Simulation summary

AlN, Mg_i center, charge state +2, free-carrier scattering neglected, defect concentration 1 × 10²⁰ cm⁻³, directionally averaged | HSE06 (partly with r2SCAN force constants) + T-matrix and Boltzmann transport (remark: the same calculation in r2SCAN missed its lab check on dopants that give free carriers; the defect's scattering is probably a little low) | 300 K lattice thermal conductivity with phonon MFPs boundary-limited to 20 nm: 26.1 W/(m K) | 300 K lattice thermal conductivity with phonon MFPs boundary-limited to 100 nm: 54.0 W/(m K) | 300 K lattice thermal conductivity with phonon MFPs boundary-limited to 1000 nm: 105 W/(m K)
α-Ga2O3 in R-3c, Hf on Ga's site, charge +1, no free-carrier scattering, 1e20 defects/cm³, averaged over directions | r2SCAN + T-matrix and Boltzmann transport (remark: this method missed its lab check on dopants that give free carriers; the defect's scattering is probably a little low) | κL (300 K, defect IFC perturbation only): 15.6 W/(m K)
zincblende BP in F-43m, no. 216, C_B center, neutral charge state, 1 unpaired electron, defect concentration 1 × 10²⁰ cm⁻³ | HSE06 (partly with r2SCAN force constants) + T-matrix and Boltzmann transport (remark: the same calculation in r2SCAN missed its lab check; leaves out scattering by the defect's spin or reorientation; from a small supercell, whose images affect the defect strongly) | lattice thermal conductivity at 300 K with defect scattering from the mass difference only: 535 W/(m K) | κL (300 K, defect IFC perturbation only): 456 W/(m K)
4H-SiC, Ta_C center, 4H polytype, C k site, charge state +1, Ta relaxed off-site, free-carrier scattering neglected, defect concentration 1×10²⁰ cm⁻³, directionally averaged | PBEsol (partly with r2SCAN force constants) + T-matrix and Boltzmann transport (remark: the same calculation in r2SCAN missed its lab check on dopants that give free carriers; the defect's scattering is probably a little low; from a small supercell, whose images affect the defect strongly) | κL (300 K, defect IFC perturbation only): 182 W/(m K)